[MACE-MPA-0 (machine-learned potential)] Mg₄HfTiO₈ [C2/m]: lowest optical-branch frequency at the BZ center (negative for an imaginary mode) = 79.73 cm-1
[GGA-PBE] Fe2Ni [P-3m1], -1% biaxial strain in the (0001) plane (remark: doubtful: the average over energy may be far from the value at the Fermi level itself, and can even change the other way): DOS near EF (about ±0.2 eV) = 0.945 states/eV per atom, spin polarisation in the vicinity of the Fermi level = -51.88 %
[GFN1-xTB (tight binding)] InGaAl₂P₄ [R3m], -1.5% [0001] uniaxial strain: ΔE vs. the undeformed cell = 1.809 meV atom⁻¹, σ_uniaxial (tensile > 0) = -1.709 GPa
[GGA-PBEsol] Mg2SnGeO6 [R3], +0.8% uniaxial strain along [1-100]: volume per atom = 10.6 Å^3/atom
[DFT-LDA] CdZn3F8 [C2/m]: computed Eg = 2.90 eV
[MS2] AuCl [Fm-3m]: DOS near EF (about ±0.2 eV) = 0.197 states/eV per atom, mean Fermi velocity ⟨vF⟩ = 3.248 10⁵ m/s
[r²SCAN] Mg₃CTe [Pm-3m], biaxially strained by +2.4% in the (001) plane: volume per atom = 18.4 Å^3/atom
[GGA-PBE] NbWSi₄ [Amm2], biaxially strained by +2.25% in the (010) plane: longest center-to-vertex distance in the Nb coordination polyhedron = 2.792 Å, strain perpendicular to the (010) plane = -2.252 %